Calculated properties

According to HSE06+D3(BJ), a neutral Hf monovacancy (next to 6 S) in trigonal Hf₂Sn₃S₄Se₆ [#156] (45-atom supercell, elemental reference states) (remark: doubtful: it includes the strain energy of another functional's geometry) has an energy of formation of 9.66 eV.
At the DFT-r2SCAN level, a neutral S vacancy (next to 1 Al, 1 Cu and 2 Ti) in CuAlTiS4 [Imma] (28-atom cell, from the pure elements) shows an energy of formation of 2.91 eV.
At the r2SCAN+D4 level, neutral Ga on the Al site (site 4 of 4) in monoclinic Ga₄Al₄N₇P [#8] (32-atom supercell, elemental reference states) (remark: doubtful: it includes the strain energy of another functional's geometry) shows an energy of formation of 1.84 eV.
At the DFT-r2SCAN level, a neutral Sr monovacancy (20-fold site) in monoclinic intermetallic Sr₃Ag₂Ga₇ [#12] (36-atom supercell, elemental reference states) shows an energy of formation of 2.29 eV.
At the DFT-r2SCAN level, a neutral Ge monovacancy in orthorhombic TlGeI₃ [#62] (40-atom supercell, elemental reference states) shows an energy of formation of 1.73 eV.
At the WC level, a neutral Zn interstitial in tetragonal ZnNi₂Se₄ (zinc nickel selenide) [#141] (28-atom supercell, elemental reference states) (remark: doubtful: it includes the strain energy of another functional's geometry) shows an energy of formation of -0.01 eV.
At the DFT-PBEsol level, neutral O in an interstitial position in monoclinic Ga₅AlN₆ (gallium aluminum nitride) [#6] (24-atom supercell, elemental reference states) shows an energy of formation of 1.40 eV.
According to DFT-r2SCAN, a neutral Si monovacancy (10-fold site) in rhombohedral ordered Zr₀.₅Ti₀.₅PtSi [#160] (24-atom supercell, elemental reference states) has an energy of formation of 3.80 eV.
At the DFT-PBEsol level, a neutral Zn monovacancy in hexagonal Fe₄ZnGaC₂ (iron zinc gallium carbide) [#187] (32-atom supercell, elemental reference states) shows an energy of formation of 1.81 eV.
According to DFT-HSE06, neutral Se on the Ag site in orthorhombic YAgSeTe [#35] (32-atom supercell, elemental reference states) (remark: doubtful: it includes the strain energy of another functional's geometry) has an energy of formation of 1.66 eV.
At the DFT-r2SCAN level, a neutral Sb monovacancy (site 1 of 3) in tetragonal Sr₂AgCu₃Sb₄ (strontium silver copper antimonide) [#115] (30-atom supercell, elemental reference states) shows an energy of formation of 0.51 eV.
According to DFT-r2SCAN, a neutral Mg monovacancy in monoclinic intermetallic Mg₂YCu₉ [#12] (36-atom supercell, elemental reference states) has an energy of formation of 1.88 eV.
At the mBEEF level, neutral S on the Te site in orthorhombic Cd₂HgS₂Te [#44] (30-atom supercell, elemental reference states) (remark: doubtful: it includes the strain energy of another functional's geometry) shows an energy of formation of -0.21 eV.
According to DFT-PBEsol, neutral Mg on the Se site (site 2 of 4) in trigonal Mg₃Cd₃Se₄Te₂ [#156] (48-atom supercell, elemental reference states) has an energy of formation of 4.58 eV.
At the PET-OMAD-S (machine-learned potential) level, a neutral Nb monovacancy in tetragonal intermetallic Nb₂Pt₉Au [#123] (24-atom supercell, elemental reference states) shows an energy of formation of 3.06 eV.
At the DFT-HSE06 level, a neutral Ni monovacancy in hexagonal Sc₂Ni₃Si (scandium nickel silicide) [#194] (36-atom supercell, elemental reference states) (remark: doubtful: it includes the strain energy of another functional's geometry) shows an energy of formation of 2.51 eV.
According to DFT-r2SCAN, a neutral O monovacancy in cubic Ba₂HfFeO₆ (barium hafnium iron oxide) [#225] (30-atom supercell, elemental reference states) has an energy of formation of 2.09 eV.
According to DFT-PBEsol, a neutral O interstitial in rhombohedral Ba₂LaTaO₆ (barium lanthanum tantalum oxide) [#148] (30-atom supercell, elemental reference states) has an energy of formation of 0.52 eV.
At the DFT-PBEsol level, a neutral Mg monovacancy (next to 5 Al, 8 Mg and 1 Sr) in monoclinic intermetallic SrMg₇Al₅ [#8] (26-atom supercell, elemental reference states) shows an energy of formation of 1.01 eV.
At the PET-OMAD-S (machine-learned potential) level, neutral Al on the Co site in hexagonal intermetallic CoAl₃ [#194] (Al-rich limit, 32-atom supercell) shows an energy of formation of 2.02 eV.
According to PET-MAD-S 1.6 (machine-learned potential), a neutral Re-on-Li antisite in LiReO3 [R3c] (40-atom cell, from the pure elements) has an energy of formation of 3.85 eV.
At the DFT-PBEsol level, a neutral Zn-on-Pd antisite (site 2 of 7) in Pd14ZnAs [Amm2] (32-atom cell, from the pure elements) shows an energy of formation of -1.39 eV.
According to DFT-PBEsol, a neutral Sn monovacancy in orthorhombic MnSn₂SbO₈ [#65] (24-atom supercell, elemental reference states) has an energy of formation of 6.59 eV.
At the DFT-r2SCAN level, a neutral N monovacancy (next to 4 In and 2 Sc) in tetragonal Sc₂InN₃ (scandium indium nitride) [#123] (48-atom supercell, elemental reference states) shows an energy of formation of 2.02 eV.